{"formula": "cleavage of the RhO2–O bond in gas-phase RhO3", "xc": "B2GP-PLYP-D3(BJ)//ωB97X-D3(BJ)", "remark": "not checked against measurements; the double hybrid and the other functionals disagree", "bond dissociation energy at 0 K [eV]": 1.71}
{"formula": "cleavage of the SnF3(PH3)–F bond in gas-phase SnF4(PH3)", "xc": "B2GP-PLYP-D3(BJ)//ωB97X-D3(BJ)", "remark": "not checked against measurements", "bond dissociation energy at 0 K [eV]": 4.68}
{"formula": "the gas-phase dissociation Co(allyl)(CO)2 → Co(allyl)(CO) + CO", "xc": "PBE0-D3(BJ)//ωB97X-D3(BJ)", "remark": "not checked against measurements; the double hybrid and the other functionals disagree", "bond dissociation energy at 0 K [eV]": 1.57}
{"formula": "cleavage of the TaBr–Br bond in gas-phase TaBr2", "xc": "CCSD(T)//ωB97X-D3(BJ)", "remark": "not checked against measurements; includes a large, rough spin-orbit shift; a ground state's spin is unsure", "bond dissociation energy at 0 K [eV]": 4.37}